{"formula": "KAuBr2", "sg": "#194", "xc": "AM05", "calculated E_gap [eV]": 3.26}
{"formula": "Pb4GeSe3Te2", "sg": "#160", "xc": "DD-r2SCANH", "remark": "doubtful: the cells may differ in a second way, such as a distortion that only some of them made, so their differences needn't come from the stated change", "calculated E_gap [eV]": 0.60}
{"formula": "BaSO3", "sg": "P21/m", "xc": "HSE06", "calculated E_gap [eV]": 5.90}
{"formula": "Zn2HfO4", "sg": "C2/m", "case": "+1% biaxial strain in the (010) plane, other dimensions held", "xc": "HSE06", "calculated E_gap [eV]": 4.47}
{"formula": "La2Ni3Si", "sg": "#187", "xc": "HISS", "calculated E_gap [eV]": 0.00}
{"formula": "ordered YInSe2.5S0.5", "sg": "#8", "case": "-4.5% axial strain in the [001] direction", "xc": "DD-RSH-CAM", "calculated E_gap [eV]": 1.48}
{"formula": "Ti3B2", "sg": "#127", "case": "at the lattice parameters of V3B2", "xc": "HSE06", "calculated E_gap [eV]": 0.00}
{"formula": "AgCd2TlSe4", "sg": "#121", "xc": "OFR2", "calculated E_gap [eV]": 0.00}